Calculated properties

unsupported 8-cation-layer (101) slab cleaved from ferroelectric o-ZrO2 (Pca21), polar axis c, with 3 × (O replaced by NH) on each face per 37 Å² cell, faces named by its polarization as cut by PBEsol on r2SCAN+rVV10 geometries (remark: not checked against measurements) -> energy of the crystal that it was cut from relative to the bulk monoclinic (P21/c) phase 52.3 meV per cation
unsupported r-HfO2(111) film (R3, 5 cation layers), indexed on a 5.1 × 5.1 × 5.1 Å cell, 1×2 cell, with 1 × (O²⁻ added on the positive face and O²⁻ taken off on the negative face) per 88 Å² cell, faces named by its polarization as cut by r2SCAN+rVV10 (remark: not checked against measurements) -> energy of the crystal that it was cut from relative to the bulk monoclinic (P21/c) phase 189.1 meV per cation
free-standing Hf0.5Zr0.5O2 slab (parent phase: non-polar orthorhombic Pbcn, orientation: (111), cation layers: 2), indexed on a 4.9 × 5.7 × 5.2 Å cell, Hf and Zr in alternate planes, bare by HSE06 on r2SCAN+rVV10 geometries (remark: not checked against measurements) -> energy of the crystal that it was cut from relative to the bulk monoclinic (P21/c) phase 84.1 meV per cation